With PBEsol, we obtain for InGa₃S₄Te₂ [P1, triclinic] a ΔE_f of -0.50 eV/atom.

Calculations on TaW₃Mo₃Al [R3, rhombohedral] with PET-OMAD-S (machine-learned potential) yield a ΔE_f of 0.00 eV/atom.

With r2SCAN+SOC, we obtain for Rh₅Sb₃ [Cmmm, orthorhombic] a ΔE_f of -0.23 eV/atom.

With PET-MAD-S 1.6 (machine-learned potential), we obtain for Ti₅MoC₃N₃ [P3m1, trigonal] a ΔE_f of -1.34 eV/atom.

With revTPSS, we obtain for MgZnSe₂ [R3m, rhombohedral] (remark: doubtful: it includes the strain energy of another functional's geometry) a ΔE_f of -0.96 eV/atom.

Calculations on Hg₂GeSiBi₄ [I4̄, tetragonal] with PBEsol yield a ΔE_f of 0.23 eV/atom.

With vdW-DF2, we obtain for LaNaS₂ [R3m, rhombohedral] a ΔE_f of -2.07 eV/atom.

Calculations on V₃Zn [Pm3̄n, cubic] with HSE06 yield a ΔE_f of 0.07 eV/atom.

Calculations on BaScPt₂Zn [I4̄m2, tetragonal] with r2SCAN yield a ΔE_f of -0.92 eV/atom.

With PBEsol, we obtain for HgZn4S4Te [R3m] a ΔE_f of -0.56 eV/atom.

Calculations on Cs₃RbI₄ [Cmmm, orthorhombic] with LDA (remark: doubtful: it includes the strain energy of another functional's geometry) yield a ΔE_f of -1.84 eV/atom.

Calculations on Sr₂CN₂O [R3̄m, rhombohedral] with r2SCAN yield a ΔE_f of -1.67 eV/atom.

Calculations on Mg3Zn3S4Se2 [P4mm] with r2SCAN yield a ΔE_f of -1.09 eV/atom.

With r2SCAN+D3(BJ)-ATM, we obtain for KIrSe2 [P-3m1] a ΔE_f of -0.79 eV/atom.

Calculations on Pb5ZnS6 [P-3m1] with PBEsol yield a ΔE_f of -0.52 eV/atom.

With r2SCAN+SOC, we obtain for YAgZn₂ [Fm3̄m, cubic] a ΔE_f of -0.30 eV/atom.